First-principles data

1. CaScBi₂ [R-3m, #166]: r²SCAN+rVV10 quadrupole coupling size (Sc) 0.562 MHz, highest NQR line (Sc) 0.121 MHz, field gradient Vzz (Bi) -6.58 ×10²¹ V/m², field gradient's asymmetry (Bi) 0.00, quadrupole coupling size (Bi) 67.1 MHz, highest NQR line (Bi) 11.2 MHz
2. Sr₂CmRuO₆ [P2₁/c, #14]: r2SCAN mean electron mass 0.54 electron masses
3. cubic double perovskite strontium gallium tantalate: r2SCAN electrons per atom (filled shells, Ga 4s) 0.5, band centre from the valence band top (filled shells, Ga 4s) -6.33 eV, electrons per atom (filled shells, Ga 4p) 0.7, band centre from the valence band top (filled shells, Ga 4p) -4.06 eV, electrons per atom (filled shells, Ta 5d) 2.4, band centre from the valence band top (filled shells, Ta 5d) -3.69 eV
4. V₄Ni₂P₃ [Amm2, #38]: r2SCAN log moment slope with log volume 5.22, hydrostatic bulk modulus 190 GPa